Compound & Symmetry & Case & Method & Remark & Result \\
\hline
am-Al₂O₃ with a surface OH concentration of 7.2 per nm² & - & Al atom (bonded to 3 C, and to O of the surface) of intact adsorbed AlMe3, coverage = 0.90/nm2 & r²SCAN on r²SCAN+rVV10 geometries & one small patch, and a learned potential made the glass; the surface is metastable, as it has a lower form; at best metastable, as a reacted form is lower; a bond of the surface opens & ground-state partial charge on Al from Bader analysis 2.33 e; final-state partial charge on Al from Bader analysis, including the charge of the core hole 2.44 e; core-hole-induced increase in the adsorbate's Bader electron count (overestimates CT) 0.15 \\
clean (110) facet of Mo & - & reaction MoOF4 → MoF4* + O* at a full inhibitor layer of butanethiol (bound by BuSH → C4H9S* + ½ H2; 5.9 per nm²), less one molecule per cell,, supercell area 1.54 nm², p_gas = 10 Pa & transition-state theory on r²SCAN+rVV10 & not checked against measurements; from a constrained structure, not a true saddle; the adsorbed precursor is ionized, so this holds only at about one per cell; the inhibitors move aside, over an unknown barrier; the rate leaves out the wait in a deeper state, so may be far too fast; the top may be a constrained point on the way into the layer; with estimated vibrations & Arrhenius activation energy for reaction from the adsorbed state (400 °C) 0.36 eV; log10 of the first-order pre-exponential factor for reaction of the adsorbed species in s⁻¹ at 400 °C 12.2; log10[k(400 °C)/s⁻¹] for the adsorbed precursor state reacting 9.4 \\
MoH2Cp2 adsorbed on Si-terminated tetragonal MoSi2(112) & - & - & RPBE//rev-vdW-DF2 & the same calculation in rev-vdW-DF2 missed its lab check; some starts fell apart, so it may be short-lived & adsorption energy, with more negative values meaning stronger binding -0.10 eV; reaction energy of formation from solid molybdenum, gaseous CH₄ and gaseous H₂ 13.02 eV \\
clean (110) facet of W & - & tricarbonyl(cycloheptatriene)molybdenum adsorbed on a full inhibitor layer of acetylacetone (enol) (bound by Hacac → C5H7O2* + ½ H2; 2.7 per nm²), less one molecule per cell,, A = 1.48 nm² per cell & optB88-vdW//r²SCAN+rVV10 & not checked against measurements & ΔE_ads for the molecularly adsorbed state (negative = stable) -3.34 eV \\
pseudomorphic Pd on W(110) & - & - & RPBE & the same calculation in r2SCAN+rVV10 missed its lab check on wetting; this method wrongly makes the bulk metal magnetic & formation energy per atom of monolayer 1 relative to the unstrained bulk metal (negative = wetting) -0.93 eV; differential formation energy per atom of monolayer 2 (reference: unstrained bulk metal) -0.01 eV; differential formation energy per atom of monolayer 3 (reference: unstrained bulk metal) 0.13 eV; change in surface energy on adding the first monolayer, relative to the bulk metal -2.07 J/m^2 \\
Co & Fm3̄m & substrate-free layer, 1.4 nm thick, parallel to the (111) plane, 7-layer slab at 300 K, current in the [101̄] direction & PBEsol & not checked against measurements & conductance per unit width in the ballistic limit 24.8 G₀/nm; conductance per unit cross-section in the ballistic limit 1.38 ×10¹⁵ S/m²; area-normalized ballistic conductance relative to bulk 0.827; σ/σ_bulk in the constant relaxation time approximation with τ = τ_bulk 0.797; majority-spin fraction of the ballistic conductance 38 % \\
HfSiO4 & I41/amd & vacancy of Hf, net spin 1 μB at charge -3 and 0 μB at charge -4 & r²SCAN & one charge is never the lowest (negative U); less sure for a partly filled level; such energies were too low in their lab check & vertical photoluminescence energy for electron capture at charge -3 4.12 eV; vertical optical transition energy for electron ionization at q = -4 5.19 eV; classical (Franck-Condon) emission energy for radiative hole capture at charge -4 0.80 eV; vertical optical transition energy for hole ionization at q = -3 1.88 eV \\
PFO/Rh(111) adsorption system & - & - & optB88-vdW//rev-vdW-DF2 & the same calculation in rev-vdW-DF2 missed its lab check & formation energy relative to H₂O(g), PH₃(g), HF(g) and H₂(g) -2.54 eV \\
gas-phase dissociative electron attachment e⁻ + Zn(Me-amd) → Zn + Me-amd⁻ & - & Me-amd: N,N'-dimethylacetamidinato & ωB97M-V//ωB97X-D3(BJ) & not checked against measurements & thermochemical threshold at 0 K -0.56 eV \\
amorphous indium gallium zinc oxide with an atomic ratio of In:Ga:Zn = 1:1:4 & - & Ga atom (bonded to 4 O; 3.56 Å from the defect) at interstitial H (charge -1; as H on metal; nearest metals Zn at 1.7 Å, In at 1.9 Å, Zn at 2.5 Å, In at 2.9 Å and Zn at 3.2 Å) & LAK on r²SCAN geometries & such values missed their lab check; a learned potential made the glass; usually not the lowest form at this charge & ⁷¹Ga quadrupolar coupling constant C_Q 11.8 MHz \\
Cu on the Si site at the (114)[11̄0] symmetric tilt grain boundary in C11b WSi₂ & - & 0.82 nm² per solute atom & RPBE & not checked against measurements & effect of solute on work of separation, per solute atom, Rice-Wang (positive = cohesion-enhancing, negative = embrittling), ground-state solute site on either fracture surface 0.61 eV \\
amorphous indium gallium zinc oxide with an atomic ratio of In:Ga:Zn = 1:1:2 & - & H atom (of a hydroxyl; nearest O at 0.986 and 1.91 Å; its O has Ga at 2.07 Å (which has 5 O), In at 2.21 Å (6 O), In at 2.46 Å (5 O)) at interstitial H (charge -1; as a hydroxyl; nearest metals Ga at 2.5 Å, In at 2.7 Å, Ga at 2.8 Å, In at 3.0 Å and Zn at 3.1 Å) & HSE06 on r²SCAN geometries & such values missed their lab check, which had only other elements; a learned potential made the glass; the structure isn't a minimum in HSE06; metals trap two of the electrons, and in HSE06 such forms are almost never as stable as charge +1; includes a lasting rearrangement of the glass & ²H quadrupole coupling constant C_Q 0.236 MHz; ηQ 0.04 \\
amorphous indium gallium zinc oxide with an atomic ratio of In:Ga:Zn = 1:3:6 & - & O atom (bonded to 3 Ga and 1 Zn at 1.91 to 2.34 Å), no defects, quench #1 & HSE06 on r²SCAN geometries & such values missed their lab check; a learned potential made the glass & nuclear quadrupole coupling constant C_Q of ¹⁷O -2.54 MHz \\
bare Cu(111) versus methylated amorphous SiO₂ (a model of SiOCH), with 2.8 Si-CH₃ and 1.4 OH per nm² & - & initial uptake of bis(ethylcyclopentadienyl)ruthenium after the inhibitor 2,2,6,6-tetramethyl-3,5-heptanedione (enol) (100 Pa; a layer with a one-molecule gap in each cell wherever it stays), gas-phase precursor at a pressure of 10 Pa & transition-state theory on optB88-vdW//r²SCAN+rVV10 (no better than guessing on published processes) & r2SCAN+rVV10 missed its lab check on sticking probabilities; first steps on ideal surfaces, not a film's selectivity; one patch of a glass that a learned potential made; the slab may have a lower form; this approach missed its lab check on selectivity; uptake on Cu(111) may be too high; uptake on SiOCH may be too high & log10(R_Cu(111)/R_SiOCH) for uptake at 250 °C 7.6 \\
the second transition state in the aqueous cleavage of the Si-C bond of SiF-CH2 at a corner of the cage Si4(CH2)6, whose other corners bear H (a cluster model of SiC) by water & - & 3 further explicit waters, in pure water, associative path; at this point: 2 H transfers & B3LYP-D4/C-PCM & - & length of the Si–C bond to the leaving group 1.992 angstrom; abs(ν_imag) 413 cm-1 \\
Ni₂Si & Pnma & C bound to the Ni vacancy, most stable of the nonequivalent Ni vacancy sites, C with 3 Ni and 3 Si neighbors, including vacancy formation, C uptake from CH₄ with H₂ evolution, Ni chemical potential set by pure Ni & PBEsol on rescaled r²SCAN geometries & not checked against measurements & solution energy E_sol excluding zero-point energy 4.94 eV; solution energy including r2SCAN zero-point energy 4.38 eV \\
electron-induced dipolar dissociation of gaseous SiHF₂I into H⁻ and SiF₂I⁺ & - & - & r²SCAN-D4//ωB97X-D3(BJ) & not checked against measurements & thermochemical threshold at 0 K 11.32 eV \\
interstitial hydrogen within the layer of free-standing single-layer 2H-MoSe₂ & - & - & HSE06 & the spin is unsure; such sites, shapes and spins missed their lab check & net spin magnetic moment (q = -1) 2 μB \\
4H-SiC & - & defect pair of substitutional B on the Si site and the C vacancy, 4H polytype, charge +1, on the C site with 4 Si at 1.88 to 1.90 Å and the Si site with 4 C at 1.89 to 1.90 Å, atom: B with 3 C at 1.64 Å, part of the defect & r²SCAN ΔSCF & such values missed their lab check, which had only other elements & B 1s core-level shift with respect to B_Si in the -1 charge state 1.25 eV; initial-state contribution to the B 1s core-level shift relative to substitutional B on the Si site in charge state -1 1.21 eV; final-state relaxation contribution to the B 1s BE shift (reference: B on the Si sublattice at charge -1) 0.04 eV \\
vitreous Al₂SiO₅ & - & reaction Si-O + H2O → Si-OH + H-O of one molecule with one Si-O bond, local geometry of one site picked for a low-energy final state: 1.61 Å bond from the attacked Si (4 O ligands) to the leaving O (bound to 1 Si and 1 Al, 113° apart) & PBE0-D3(BJ) on r²SCAN+rVV10 geometries & a learned potential made the glass & calculated HOMO–LUMO gap at Γ of the initial molecule-free cell 6.62 eV; calculated supercell band gap at Γ with the unreacted molecule nearby 6.63 eV; calculated zone-centre energy gap of the cell at the product geometry 6.67 eV \\
Cu & Fm3̄m & substitutional Cd on the Cu site at the (111) intrinsic stacking fault & PBEsol on r²SCAN geometries & not checked against measurements & E_seg at the site nearest the fault plane, negative for binding -0.042 eV \\
layered hexagonal (held flat) Al0.67Sc0.33N with La on 8.33% of the cation sites & - & clamped to the wurtzite phase's (0001) plane at -1% biaxial strain, one quasi-random Al28Sc16La4N48 cell & PBEsol & not checked against measurements & energy relative to the wurtzite film 317.8 meV per formula unit \\
amorphous SiO2 with 4.1 OH per nm², carrying the product of O-H* + Ru(tmm)(CO)3 → O-Ru(CO)3(tmm·H)* & - & reaction Ru(CO)3(tmm·H)* + H2 → RuH(CO)3* + tmm·H2, 1.45 nm² cell, gas at 10 Pa & transition-state theory on optB88-vdW//r²SCAN+rVV10 & not checked against measurements; one patch of a glass that a learned potential made; the slab has a lower form & Arrhenius activation energy for reaction from the adsorbed state (250 °C) 1.24 eV; log10[k(250 °C)/s⁻¹] for the adsorbed precursor state reacting 0.0; common logarithm of the rate coefficient for the reverse process (per second) at 250 °C 5.5; kB T² d ln k_des/dT for the gaseous product at 250 °C 0.48 eV; base-10 logarithm of the product desorption rate constant in s⁻¹ at 250 °C 11.4; log10 γ (γ = reaction probability per collision) at 250 °C -13.1 \\
C & Fd3̄m & carbon recoil atom, single 42.8 eV recoil along [-1 -0.32 -0.49] in a 184-atom cell at 0 K, 4-fold C coordination, launched 54° from the vector to a bonded neighbour, initial line of flight passing 0.4 Å from the C atom 2.9 Å ahead & r²SCAN molecular dynamics & - & E_pot(t = 24.88 fs) − E_pot(perfect crystal) 35.32 eV; E_pot(t = 36.68 fs) − E_pot(perfect crystal) 32.06 eV; E_pot(t = 53.62 fs) − E_pot(perfect crystal) 31.26 eV; E_pot(t = 81.84 fs) − E_pot(perfect crystal) 29.92 eV; E_pot(t = 120.42 fs) − E_pot(perfect crystal) 29.07 eV \\
amorphous In-Ga-Zn oxide (In:Ga:Zn = 1:3:2) & - & Zn atom (bonded to 5 O and 1 H; to 6 O without the defect; 2.04 Å from the defect) at an O vacancy holding two H (charge 0; as two H on metals; the missing O was bonded to 1 Ga and 3 Zn; nearest metals Ga at 1.8 Å, Zn at 2.0 Å, Zn at 2.2 Å, Zn at 2.2 Å and Ga at 3.0 Å) & r²SCAN & not checked against measurements; a learned potential made the glass; with the core hole its sign may differ & initial-state zinc 1s core-electron binding energy minus its mean value in the film without defects 0.13 eV; Zn 1s binding energy shift without final-state effects, relative to the same atom in the absence of the defect 0.60 eV \\
*CH₃CH₂CH₂C → *CH₃CH₂CHC + *H over Ru(101̄1) & - & - & rev-vdW-DF2 & not checked against measurements & ΔrE for separately adsorbed species -0.06 eV \\
single gas-phase pair of neutral Be and Mn atoms & - & most stable electronic state found, plus sign indicates excess positive charge on the Mn side & scalar-relativistic r²SCAN & - & dipole moment at a separation of 1.4 Å 1.88 D; dipole moment at a separation of 1.5 Å 1.78 D; dipole moment at a separation of 1.6 Å 1.67 D; dipole moment at a separation of 1.8 Å 1.54 D; dipole moment at a separation of 2 Å 1.63 D; dipole moment at a separation of 2.2 Å 1.68 D \\
Hf–N bond cleavage in Hf(OH)₃-NH₂ (a cluster model of an oxidized hafnium nitride surface) by HF₂⁻ in aqueous solution & - & extra explicit waters: 3, etchant: 1 M, path: new group binds to the metal first & ωB97M-V/SMD//B3LYP-D4 & this method missed its lab check; the metal has fewer neighbors than in many solids, so may react far more easily than its film; the metal may hold too few waters; ωB97M-V's barriers on metals are below measured ones & electronic part (gas phase) of the Gibbs activation barrier at 25 °C 9.3 kJ mol⁻¹; contribution of implicit solvation to the free energy of activation at 25 °C 40.7 kJ mol⁻¹; zero-point energy contribution to the Gibbs free energy of activation at 25 °C 0.5 kJ mol⁻¹; ΔH‡_thermal (25 °C, excl. ZPE) -2.2 kJ mol⁻¹; activation entropy term −TΔS‡ at 25 °C 4.7 kJ mol⁻¹ \\
Al(CH₂CHCH₂)(C₂H₅)₂* → Al(CH₂CHCH₂)(C₂H₅)* + C₂H₅* on Al/Rh-terminated RhAl(110) & - & - & r²SCAN+rVV10//rev-vdW-DF2 & the same calculation in rev-vdW-DF2 missed its lab check & activation energy (Ea) relative to the adsorbed reactant state 0.26 eV; transition-state energy referenced to the vapor-phase reactant -2.42 eV \\
Ti & P6₃/mmc & Cr replacing Ti at the I2 fault, (0001) plane, & RPBE on r²SCAN geometries & not checked against measurements & E_seg at the site nearest the fault plane, negative for binding -0.021 eV; segregation energy at the lowest-energy site near the fault (negative = bound) -0.074 eV \\
single gas-phase pair of neutral O and Sr atoms & - & lowest-lying state found, measured from the free-atom dissociation limit & scalar-relativistic r²SCAN & not checked against measurements & interatomic potential energy U(r) at r = 0.15 Å 10077.4 eV; interatomic potential energy U(r) at r = 0.2 Å 5884.8 eV; interatomic potential energy U(r) at r = 0.25 Å 3776.4 eV; interatomic potential energy U(r) at r = 0.3 Å 2494.1 eV; interatomic potential energy U(r) at r = 0.35 Å 1700.4 eV; interatomic potential energy U(r) at r = 0.4 Å 1196.8 eV \\
amorphous indium gallium zinc oxide with an atomic ratio of In:Ga:Zn = 3:1:2 & - & Zn atom (bonded to 4 O at 1.92 to 2.00 Å), no defects, quench #2 & r²SCAN & such values missed their lab check; a learned potential made the glass & C_Q(⁶⁷Zn) 10.0 MHz; ηQ 0.80 \\